DFT results

Q: What does HSE06 ΔSCF on r2SCAN+rVV10 geometries give for a Cl atom (in Cl5W; bonded to W, and to Hf of the surface) of reacted WCl6 (split into Cl5W (on Hf and O) and Cl (on Hf)) on hydroxylated (-111) surface of monoclinic HfO$_{2}$ with 2.3 terminal and 2.3 bridging OH groups per nm² (coverage 0.76 per nm²) (remark: its lab check passed, but had no case like this; other products may be lower)?
A: The BE(Cl 2p3/2) relative to E$_{vac}$ of the surface prior to adsorption (single-line experimental calibration) is 204.11 eV.

Task: estimate the r2SCAN ΔSCF on r2SCAN+rVV10 geometries result for a Cl atom (bonded to Hf; one of 4 alike) of intact adsorbed HfCl4 on H-terminated Ge(100)-(2×1) (one H per dimer atom) (coverage 0.78 per nm²) (remark: its lab check passed, but had no case like this).
Answer: BE(Cl 2p3/2) relative to E$_{vac}$ of the surface prior to adsorption (single-line experimental calibration) 204.27 eV

Task: estimate the PBEsol ΔSCF on r2SCAN+rVV10 geometries result for a Cl atom (bonded to Ta, and to Al of the surface; one of 4 alike) of intact adsorbed TaCl5 on bare AlN(10-10) (coverage 1.08 per nm²) (remark: its lab check passed, but had no case like this; partly dissociated, with a bond stretched by over 18%; at best metastable, as a reacted form is lower).
Answer: BE(Cl 2p3/2) relative to E$_{vac}$ of the surface prior to adsorption (single-line experimental calibration) 204.22 eV

Task: estimate the RPBE ΔSCF on r2SCAN+rVV10 geometries result for a Cl atom (bonded to Mo, and to Ti of the surface; one of 3 alike) of intact adsorbed MoOCl4 on pristine TiN (100) facet (coverage 0.86 per nm²) (remark: its lab check passed, but had no case like this; partly dissociated, with a bond stretched by over 18%; may be in another magnetic state).
Answer: Cl 2p3/2 core-level binding energy (CLBE, Fermi-level reference, aligned to one measured peak) 198.59 eV

Q: What does r2SCAN ΔSCF on r2SCAN+rVV10 geometries give for a Cl atom (in C3H9ClSbSiTe; bonded to Sb) of the adsorbed product of the step O-SbCl2* + Te(SiMe3)2 → O-SbCl(Te(SiMe3))* + SiMe3Cl (earlier: SbCl3 binds at O-H and loses Cl as HCl) on (101) surface of α-cristobalite SiO$_{2}$ with a single-silanol density of 4.9 nm⁻² (coverage 0.61 per nm²) (remark: its lab check passed, but had no case like this; the product may have lower forms; less sure, as electrons probably drifted into a level that the hole pulls down)?
A: The BE(Cl 2p3/2) relative to E$_{vac}$ of the surface prior to adsorption (single-line experimental calibration) is 204.28 eV.

Q: What does r2SCAN ΔSCF on r2SCAN+rVV10 geometries give for a Cl atom (in ClH2Si; bonded to Si) of the adsorbed product of the step SiH2Cl2 → SiH2Cl* + Cl* on bare Ta(110) surface (coverage 0.81 per nm²) (remark: its lab check passed, but had no case like this; the product may have lower forms)?
A: The Cl 2p3/2 core-level binding energy (CLBE, Fermi-level reference, aligned to one measured peak) is 199.14 eV.

Task: estimate the r2SCAN ΔSCF on r2SCAN+rVV10 geometries result for a Cl atom (in ClOS; bonded to S, and to Zr of the surface) of reacted SOCl2 (split into ClOS (on O and Zr) and Cl (on Zr)) on bare monoclinic-phase ZrO$_{2}$ (-111) substrate (coverage 0.75 per nm²) (remark: its lab check passed, but had no case like this; other products may be lower).
Answer: BE(Cl 2p3/2) relative to E$_{vac}$ of the surface prior to adsorption (single-line experimental calibration) 203.93 eV

Q: What does RPBE ΔSCF on r2SCAN+rVV10 geometries give for a Cl atom (bonded to Si, and to Ir of the surface) of intact adsorbed SiMeCl3 on Ir(111)-(2×2) with 0.25 ML of O in fcc sites (coverage 0.98 per nm²) (remark: its lab check passed, but had no case like this; at best metastable, as a reacted form is lower)?
A: The Cl 2p3/2 core-level binding energy (CLBE, Fermi-level reference, aligned to one measured peak) is 199.57 eV.

Q: What does r2SCAN ΔSCF on r2SCAN+rVV10 geometries give for a Cl atom (in Cl2Si; bonded to Si) of the adsorbed product of the step SiCl3* → SiCl2* + Cl* (earlier: Si2Cl6 dissociates at its bond to SiCl3; SiCl3 = trichlorosilyl) on adsorbate-free β-Si$_{3}$N$_{4}$(0001) (coverage 0.67 per nm²) (remark: its lab check passed, but had no case like this; the surface is metastable, as it has a lower form; the product may have lower forms)?
A: The BE(Cl 2p3/2) relative to E$_{vac}$ of the surface prior to adsorption (single-line experimental calibration) is 205.33 eV.

Q: What does RPBE ΔSCF on r2SCAN+rVV10 geometries give for a Cl atom (in Cl2MoO; bonded to Mo) of reacted MoOCl4 (split into Cl2MoO (on Co and Si), Cl (on Si) and Cl (on Co and Si)) on clean Si-Co-Si trilayer-terminated CoSi$_{2}$(111) (coverage 0.91 per nm²) (remark: its lab check passed, but had no case like this; other products may be lower)?
A: The Cl 2p3/2 core-level binding energy (CLBE, Fermi-level reference, aligned to one measured peak) is 197.82 eV.

Q: What does r2SCAN ΔSCF on r2SCAN+rVV10 geometries give for a Cl atom (bonded to Ta of the surface; one of 2 alike) of reacted SOCl2 (split into OS (on Ta) and 2 × Cl (on Ta)) on bare cubic TaN(100), distorted (coverage 0.65 per nm²) (remark: its lab check passed, but had no case like this; the thin slab distorts; the surface is metastable, as it has a lower form; the slab is probably too thin, so it may be 0.4 eV off; other products may be lower)?
A: The Cl 2p3/2 core-level binding energy (CLBE, Fermi-level reference, aligned to one measured peak) is 198.29 eV.

Task: estimate the r2SCAN ΔSCF on r2SCAN+rVV10 geometries result for a Cl atom (bonded to B) of intact adsorbed BCl3 on bare, unpassivated amorphous Al$_{2}$O$_{3}$ (coverage 0.90 per nm²) (remark: its lab check passed, but had no case like this; one small patch, and a learned potential made the glass; at best metastable, as a reacted form is lower; a bond of the surface opens).
Answer: BE(Cl 2p3/2) relative to E$_{vac}$ of the surface prior to adsorption (single-line experimental calibration) 205.19 eV

Q: What does PBEsol ΔSCF on r2SCAN+rVV10 geometries give for a Cl atom (in ClMoO2; bonded to Mo) of reacted MoO2Cl2 (split into ClMoO2 (on O and Y) and Cl (on Y)) on bixbyite-phase Y$_{2}$O$_{3}$ (111) surface after fluorination (3.1 × 10¹⁴ bridging F atoms/cm²) (coverage 0.52 per nm²) (remark: its lab check passed, but had no case like this; other products may be lower)?
A: The BE(Cl 2p3/2) relative to E$_{vac}$ of the surface prior to adsorption (single-line experimental calibration) is 204.81 eV.

Q: What does RPBE ΔSCF on r2SCAN+rVV10 geometries give for a Cl atom (bonded to Si, and to W of the surface; one of 4 alike) of intact adsorbed Si2Cl6 on bare W(110) (coverage 0.88 per nm²) (remark: its lab check passed, but had no case like this; at best metastable, as a reacted form is lower)?
A: The Cl 2p3/2 core-level binding energy (CLBE, Fermi-level reference, aligned to one measured peak) is 200.42 eV.

Q: What does r2SCAN ΔSCF on r2SCAN+rVV10 geometries give for a Cl atom (bonded to W, and to Ru of the surface) of intact adsorbed WOCl4 on Ru(0001)-p(2×2)-O (θ = 1/4, hcp sites) (coverage 0.99 per nm²) (remark: its lab check passed, but had no case like this; at best metastable, as a reacted form is lower)?
A: The Cl 2p3/2 core-level binding energy (CLBE, Fermi-level reference, aligned to one measured peak) is 198.08 eV.

Task: estimate the r2SCAN ΔSCF on r2SCAN+rVV10 geometries result for a Cl atom (bonded to Hf, and to Ga of the surface; one of 4 alike) of intact adsorbed HfCl4 on pristine GaN (10-10) facet (coverage 1.01 per nm²) (remark: its lab check passed, but had no case like this).
Answer: BE(Cl 2p3/2) relative to E$_{vac}$ of the surface prior to adsorption (single-line experimental calibration) 204.18 eV

Q: What does PBEsol ΔSCF on r2SCAN+rVV10 geometries give for a Cl atom (in ClH2Si; bonded to Si, and to Cu of the surface) of reacted SiH2Cl2 (split into ClH2Si (on Cu and O) and Cl (on Cu)) on pristine Cu$_{2}$O (111) facet (coverage 0.81 per nm²) (remark: its lab check passed, but had no case like this; another termination may be more stable; the surface is metastable, as it has a lower form; includes a rearrangement of the slab; other products may be lower)?
A: The BE(Cl 2p3/2) relative to E$_{vac}$ of the surface prior to adsorption (single-line experimental calibration) is 205.31 eV.

Q: What does HSE06 ΔSCF on r2SCAN+rVV10 geometries give for a Cl atom (bonded to B; Cl-B 1.80 Å) of intact adsorbed BCl3 on pristine GaAs (110) facet (coverage 0.74 per nm²) (remark: its lab check passed, but had no case like this)?
A: The BE(Cl 2p3/2) relative to E$_{vac}$ of the surface prior to adsorption (single-line experimental calibration) is 204.09 eV.

Q: What does r2SCAN ΔSCF on r2SCAN+rVV10 geometries give for a Cl atom (bonded to 2 Ga of the surface; one of 2 alike) of reacted Si2Cl6 (split into Cl4Si2 (on O) and 2 × Cl (on Ga)) on bare β-Ga2O3(010) (coverage 0.73 per nm²) (remark: its lab check passed, but had no case like this; the surface is metastable, as it has a lower form; other products may be lower)?
A: The BE(Cl 2p3/2) relative to E$_{vac}$ of the surface prior to adsorption (single-line experimental calibration) is 205.28 eV.

Task: estimate the r2SCAN ΔSCF on r2SCAN+rVV10 geometries result for a Cl atom (in AlCl2; bonded to Al) of the adsorbed product of the step O-H* + AlCl3 → O-AlCl2* + HCl on bixbyite (Ia-3) In$_{2}$O$_{3}$ with a hydroxylated (111) face carrying bridging OH at an areal density of 3.4 nm⁻² (coverage 0.56 per nm²) (remark: its lab check passed, but had no case like this; the product may have lower forms).
Answer: BE(Cl 2p3/2) relative to E$_{vac}$ of the surface prior to adsorption (single-line experimental calibration) 203.23 eV

Q: What does HSE06 ΔSCF on r2SCAN+rVV10 geometries give for a Cl atom (bonded to Si of the surface; Cl-surface Si 2.06 Å) of reacted Cl2 (split into 2 × Cl (on Si)) on Si$_{0.5}$Ge$_{0.5}$(100)-(2×1):Cl with one Cl per dimer atom (coverage 0.82 per nm²) (remark: one random arrangement of the alloy; other products may be lower)?
A: The BE(Cl 2p3/2) relative to E$_{vac}$ of the surface prior to adsorption (single-line experimental calibration) is 204.75 eV.

Task: estimate the RPBE ΔSCF on r2SCAN+rVV10 geometries result for a Cl atom (in Cl3Ti; bonded to Ti) of the adsorbed product of the step TiCl4 → TiCl3* + Cl* on bare Pt(111) surface (coverage 0.94 per nm²) (remark: its lab check passed, but had no case like this; the program warned about the relaxation's electronic state; the product may have lower forms).
Answer: Cl 2p3/2 core-level binding energy (CLBE, Fermi-level reference, aligned to one measured peak) 198.03 eV

Task: estimate the RPBE ΔSCF on r2SCAN+rVV10 geometries result for a Cl atom (in ClMoO2; bonded to Mo) of the adsorbed product of the step MoO2Cl2 → MoO2Cl* + Cl* on bare Ag(111) surface (coverage 0.87 per nm²) (remark: its lab check passed, but had no case like this; the product may have lower forms).
Answer: Cl 2p3/2 core-level binding energy (CLBE, Fermi-level reference, aligned to one measured peak) 198.59 eV

Task: estimate the r2SCAN ΔSCF on r2SCAN+rVV10 geometries result for a Cl atom (bonded to Mo; Cl-Mo 2.28 Å) of intact adsorbed MoO2Cl2 on pristine InP (110) facet (coverage 0.68 per nm²) (remark: its lab check passed, but had no case like this; less sure, as electrons probably drifted into a level that the hole pulls down).
Answer: BE(Cl 2p3/2) relative to E$_{vac}$ of the surface prior to adsorption (single-line experimental calibration) 203.60 eV